Calculated properties

| Formula | Space group | System | Functional | Remark | Result |
|---|---|---|---|---|---|
| tetragonal lanthanum gold oxide La4Au2O | I4/mmm, tetragonal | - | HSE06 | - | density of states within about 0.2 eV of the Fermi level 0.699 states/eV per atom; shear modulus (Hill average) 24.18 GPa; Young's modulus (Hill average) 65.04 GPa; elastic constant C11 104.6 GPa; elastic constant C12 45.06 GPa; elastic constant C13 55.76 GPa |
| Ti2GaB6 | R-3m | - | HSE06 | - | density of states within about 0.2 eV of the Fermi level 0.150 states/eV per atom; shear modulus (Hill average) 183.5 GPa; Young's modulus (Hill average) 437.3 GPa; elastic constant C11 570.3 GPa; elastic constant C12 150.4 GPa; elastic constant C13 80.04 GPa |
| hexagonal As1 C1 Sc2 | P6_3/mmc, hexagonal | - | HISS | - | density of states within about 0.2 eV of the Fermi level 0.188 states/eV per atom |
| orthorhombic As1 B1 Ga1 Sb1 | Pmm2, orthorhombic | at 6 GPa | HSE12s | - | density of states within about 0.2 eV of the Fermi level 0.011 states/eV per atom |
| CdGeN2 | R3m | - | r2SCAN+rVV10 | - | density of states within about 0.2 eV of the Fermi level 0.115 states/eV per atom |
| cubic TiPd7 intermetallic | Fm-3m, cubic | +3% biaxial strain in the (001) plane | AM05 | - | density of states within about 0.2 eV of the Fermi level 1.071 states/eV per atom |
| cubic TiVMoPt intermetallic | F-43m, cubic | - | LDA | - | density of states within about 0.2 eV of the Fermi level 1.086 states/eV per atom; mean Fermi velocity 2.534 10⁵ m/s |
| HfV2SiC4 | P3m1 | on the lattice of HfCr2SiC4 | WC | - | density of states within about 0.2 eV of the Fermi level 0.619 states/eV per atom |
| orthorhombic C1 Hf2 N1 Ta2 | Cmmm, orthorhombic | - | HSE06 | - | density of states within about 0.2 eV of the Fermi level 0.331 states/eV per atom |
| tetragonal barium gold gallium germanide BaAu2GaGe | I-4m2, tetragonal | -1.5% biaxial strain in the (110) plane | r²SCAN | - | density of states within about 0.2 eV of the Fermi level 0.432 states/eV per atom; energy relative to the unstrained cell 2.096 meV/atom; mean in-plane stress, positive in tension -0.969 GPa |
| rock-salt ScN | Fm-3m | +3% biaxial strain in the (110) plane, other dimensions held | GGA-PBEsol | - | density of states within about 0.2 eV of the Fermi level 0.025 states/eV per atom; energy relative to the unstrained cell 31.37 meV/atom; mean in-plane stress, positive in tension 14.10 GPa |
| rhombohedral tin germanide SnGe3 | R3m, rhombohedral | +1% biaxial strain in the (0001) plane | HSE06 | - | density of states within about 0.2 eV of the Fermi level 0.023 states/eV per atom |
| BaIrSiO6 | P312 | -2% uniaxial strain along [11-20] | PBEsol+SOC | - | density of states within about 0.2 eV of the Fermi level 0.586 states/eV per atom; largest spin moment on one atom 0.159 μB; largest orbital moment on one atom, in size 0.028 μB |
| Mg3Y2Sc | P4/mmm | - | GGA-PBEsol | - | density of states within about 0.2 eV of the Fermi level 1.304 states/eV per atom; shear modulus (Hill average) 22.74 GPa; Young's modulus (Hill average) 58.52 GPa; elastic constant C11 56.05 GPa; elastic constant C12 40.78 GPa; elastic constant C13 39.78 GPa |
| rhombohedral titanium nitride Ti3N2 | R-3c, rhombohedral | on the lattice of Zr3N2 | GGA-PBEsol | - | density of states within about 0.2 eV of the Fermi level 0.607 states/eV per atom |
| hexagonal yttrium palladium phosphide YPdP | P6_3/mmc, hexagonal | - | WC | doubtful | density of states within about 0.2 eV of the Fermi level 0.363 states/eV per atom |
| La2AlSi2 | Immm | - | r²SCAN | - | density of states within about 0.2 eV of the Fermi level 0.665 states/eV per atom |
| orthorhombic SrPdNi intermetallic | Imma, orthorhombic | - | HISS | - | density of states within about 0.2 eV of the Fermi level 0.268 states/eV per atom |
| tetragonal Pd3CuZn2 intermetallic | P4/mmm, tetragonal | - | GGA-PBEsol | - | density of states within about 0.2 eV of the Fermi level 0.280 states/eV per atom; Drude plasma energy (mean over directions) 5.932 eV; Drude plasma energy (in the basal plane) 6.109 eV; Drude plasma energy (along c) 5.561 eV; resistivity times mean free path, ρλ (mean over directions) 11.61 10⁻¹⁶ Ω m²; resistivity times mean free path, ρλ (in the basal plane) 10.38 10⁻¹⁶ Ω m² |
| hexagonal lutetium cobalt boride LuCo3B2 | P6/mmm, hexagonal | - | PBEsol+SOC | - | density of states within about 0.2 eV of the Fermi level 0.551 states/eV per atom |
| NaCl-type chromium monocarbide | - | +1.6% biaxial strain in the (110) plane | HSE06 | - | density of states within about 0.2 eV of the Fermi level 0.118 states/eV per atom; spin polarisation near the Fermi level 41.01 %; largest spin moment on one atom 2.212 μB; energy relative to the unstrained cell -5.891 meV/atom; mean in-plane stress, positive in tension 2.604 GPa |
| SrMgIrGa | R3m | - | HSE12 | - | density of states within about 0.2 eV of the Fermi level 0.492 states/eV per atom |
| orthorhombic Al2 As1 B2 N3 | Cmm2, orthorhombic | - | GGA-PBEsol | - | density of states within about 0.2 eV of the Fermi level 0.130 states/eV per atom |
| trigonal tantalum zirconium carbide Ta4Zr2C3 | P31m, trigonal | on the lattice of Ta4Nb2C3 | r²SCAN | - | density of states within about 0.2 eV of the Fermi level 0.647 states/eV per atom |